First-principles data

r2SCAN+rVV10 predicts that a bilayer of WSSe (S-W-Se from the bottom) on MoSSe (Se-Mo-S from the bottom) in AbA CbC stacking (stacking notation starts at the bottom, capitals mark anions, common in-plane lattice imposed on the layers) (remark: not checked against measurements) has a total energy relative to the AbA BaB configuration of 11.01 meV per unit cell, a vertical separation between the closest atomic planes of neighboring layers of 3.126 Å, a change in electrostatic potential from the bottom vacuum to the top vacuum of 11.6 mV, an interlayer shear mode (SM) frequency for rigid layers of 14.7 cm-1, a wavenumber of the rigid-layer breathing mode of 27.6 cm-1 and a Δn_e transferred from the lower to the upper layer of -1.07 ×10¹² cm⁻².
HSE06-D3(BJ) on r2SCAN+rVV10 geometries gives a bilayer of MoSSe (Se-Mo-S from the bottom) on MoSSe (S-Mo-Se from the bottom) in AbA CbC stacking (sites lettered from the bottom, anions in capitals) (remark: not checked against measurements; sensitive to the layer spacing, which this method didn't relax) a total energy relative to the AbA BaB configuration of 38.52 meV per unit cell.
r2SCAN+rVV10 predicts that an antiparallel bilayer of MoSe2 on WSe2 with its upper layer shifted 7/12 of the cell's long diagonal from AbA AcA stacking (sites lettered from the bottom, anions in capitals, strained to a common lattice, AbA BaB is at 1/3) (remark: not checked against measurements) has a total energy relative to the AbA BaB configuration of 24.82 meV per unit cell, a vertical separation between the closest atomic planes of neighboring layers of 3.398 Å and a change in electrostatic potential from the bottom vacuum to the top vacuum of -31.6 mV.
optB86b-vdW predicts that a bilayer of MoSSe (S-Mo-Se from the bottom) on MoSe2 in AbA AcA stacking (stacking notation starts at the bottom, capitals mark anions, common in-plane lattice imposed on the layers) (remark: not checked against measurements; sensitive to the choice of valence shells) has a total energy relative to the AbA BaB configuration of 72.23 meV per unit cell and a vertical separation between the closest atomic planes of neighboring layers of 3.669 Å.
RPA@PBEsol on r2SCAN+rVV10 geometries gives a bilayer of WSSe (Se-W-S from the bottom) on WSe2 midway between AbA BaB and AbA CbC stacking (stacking notation starts at the bottom, capitals mark anions, common in-plane lattice imposed on the layers) (remark: not checked against measurements; sensitive to the layer spacing, which this method didn't relax) a total energy relative to the AbA BaB configuration of 25.08 meV per unit cell.
optB86b-vdW predicts that an antiparallel bilayer of H-WTe2 on H-MoTe2 midway between AbA BaB and AbA CbC stacking (stacking notation starts at the bottom, capitals mark anions, common in-plane lattice imposed on the layers) (remark: not checked against measurements; sensitive to the choice of valence shells) has a total energy relative to the AbA BaB configuration of 41.49 meV per unit cell and a vertical separation between the closest atomic planes of neighboring layers of 3.635 Å.
r2SCAN+rVV10 gives a bilayer of H-WSTe (S-W-Te from the bottom) on MoSe2 with its upper layer shifted 1/6 of the cell's long diagonal from AbA AcA stacking (sites lettered from the bottom, anions in capitals, strained to a common lattice, AbA BaB is at 1/3) (remark: not checked against measurements) a total energy relative to the AbA BaB configuration of 45.89 meV per unit cell, a vertical separation between the closest atomic planes of neighboring layers of 3.498 Å and a change in electrostatic potential from the bottom vacuum to the top vacuum of 1432.6 mV.
optB86b-vdW predicts that a bilayer of H-WSTe (Te-W-S from the bottom) on WSe2 midway between AbA BaB and AbA CbC stacking (stacking notation starts at the bottom, capitals mark anions, common in-plane lattice imposed on the layers) (remark: not checked against measurements; sensitive to the choice of valence shells) has a total energy relative to the AbA BaB configuration of 33.67 meV per unit cell and a vertical separation between the closest atomic planes of neighboring layers of 3.525 Å.
DFT (LDA) predicts that an antiparallel bilayer of MoS2 midway between AbA BaB and AbA CbC stacking (atomic planes listed from the bottom, A/B/C for anions and a/b/c for cations) (remark: not checked against measurements) has a total energy relative to the AbA BaB configuration of 27.38 meV per unit cell and a vertical separation between the closest atomic planes of neighboring layers of 3.084 Å.
HSE06-D3(BJ) on r2SCAN+rVV10 geometries gives a bilayer of H-MoSTe (Te-Mo-S from the bottom) on MoSe2 in AbA CbC stacking (sites lettered from the bottom, anions in capitals, strained to a common lattice) (remark: not checked against measurements; sensitive to the layer spacing, which this method didn't relax) a total energy relative to the AbA BaB configuration of 57.67 meV per unit cell.
r2SCAN+rVV10 predicts that a bilayer of WSSe (S-W-Se from the bottom) on MoSe2 with its upper layer shifted 5/12 of the cell's long diagonal from AbA AcA stacking (sites lettered from the bottom, anions in capitals, strained to a common lattice, AbA BaB is at 1/3) (remark: not checked against measurements) has a total energy relative to the AbA BaB configuration of 9.71 meV per unit cell, a vertical separation between the closest atomic planes of neighboring layers of 3.240 Å and a change in electrostatic potential from the bottom vacuum to the top vacuum of 670.5 mV.
rev-vdW-DF2 in Quantum ESPRESSO on VASP's geometries predicts that an antiparallel bilayer of WS2 on MoS2 midway between AbA BaB and AbA CbC stacking (sites lettered from the bottom, anions in capitals, strained to a common lattice) (remark: not checked against measurements; sensitive to the choice of valence shells) has a total energy relative to the AbA BaB configuration of 21.06 meV per unit cell.